Simulation summary

Zr4TaNbMo2N8 (space group Fmm2), +1% (001) biaxial strain by PBEsol -> cell length a 6.105 angstrom, unit cell dimension b 11.10 angstrom, c-axis length 10.40 angstrom, crystal density 8.885 g cm⁻³, average nearest-neighbour interatomic distance 2.205 angstrom, shortest Nb nearest-neighbour distance 2.197 angstrom
Li2PbWO6 (space group P4/m) by PBEsol -> V/N 12.0 Å3/atom
HfTiMo2Si8 (space group Pm), +1.6% (100) biaxial strain by SevenNet-l3i5 (machine-learned potential) -> V/N 14.7 Å3/atom
Mg3Sb2 (space group P-3m1) by PBEsol (remark: doubtful: the gap is so narrow that the bands may be inverted) -> reciprocal of the direction-averaged inverse hole effective mass 0.173 m_e [experiment: hole mass 0.57 m_e (hexagonal, density-of-states)]